crystal, space group, case, method, remark, Hf 4f core-electron binding energy shift (ΔCEBE) relative to the pristine lattice [eV]
monoclinic HfO2, P2_1/c, "complex of an interstitial H atom and Sn at the Hf position (H_i–Sn_Hf), charge -1, atom: Hf with 7 O at 2.06 to 2.31 Å and 1 H at 2.08 Å, 2.1 Å from the defect", HSE06 ΔSCF on r2SCAN geometries, "such values missed their lab check, which had only other elements; the frozen core may make Hf's shifts 10 to 20% too large", -0.49